crystal	symmetry	case	theory	remark	defect formation enthalpy ΔH_f [eV]
Cd3ZnSe3Te	R3m	neutral Se-on-Te antisite, 32-atom cell, from the pure elements	r2SCAN	-	-0.5
Cd6HgSe7	R3m	neutral vacancy on the cadmium sublattice (site 1 of 6), 42 atoms per supercell, pure elements as reference	r2SCAN+SOC	doubtful: it includes the strain energy of another functional's geometry	3.6